Computed values

DFT (r2SCAN) run on Fe2 Ge2 Si1 Zr3 in No. 63 finished: average energy of a set of vacancies = 1.83 eV
DFT (r2SCAN) run on Mo1 Nb1 Si1 in No. 189 finished: average energy of a set of vacancies = 2.55 eV
DFT (r2SCAN) run on Sc2CoAl3 in P63/mmc finished: average energy of a set of vacancies = 2.12 eV
DFT (r2SCAN) run on Dy5 Ir2 Lu3 Mg2 in No. 216 finished: average energy of a set of vacancies = 1.95 eV
DFT (r2SCAN) run on Ir2 Os1 Ta1 in No. 63 finished: average energy of a set of vacancies = 3.12 eV
DFT (r2SCAN) run on CrB-type HfNi finished: average energy of a set of vacancies = 2.31 eV